{"formula": "Zr3Co2In7", "sg": "Cmmm", "xc": "r2SCAN meta-GGA", "nearest-neighbour Co–In distance [Å]": 2.59, "nearest-neighbour Zr–Co distance [Å]": 2.67, "nearest-neighbour Zr–In distance [Å]": 3.02}
{"formula": "Rb4AgCl7", "sg": "C2/m", "xc": "r2SCAN+rVV10", "nearest-neighbour Ag–Cl distance [Å]": 2.36, "nearest-neighbour spacing d(Cl–Cl) [Å]": 2.57, "nearest-neighbour Rb–Cl distance [Å]": 3.12}
{"formula": "C10H8F3NO", "sg": "P-1", "xc": "r2SCAN+rVV10", "nearest-neighbour C–H distance [Å]": 1.08, "nearest-neighbour C–O distance [Å]": 1.22, "nearest-neighbour C–F distance [Å]": 1.33, "nearest-neighbour C–N distance [Å]": 1.34, "nearest-neighbour spacing d(C–C) [Å]": 1.38}
{"formula": "layered double perovskite La2CuSnO6", "xc": "r2SCAN meta-GGA", "nearest-neighbour Cu–O distance [Å]": 1.96, "nearest-neighbour Sn–O distance [Å]": 2.04, "nearest-neighbour La–O distance [Å]": 2.36}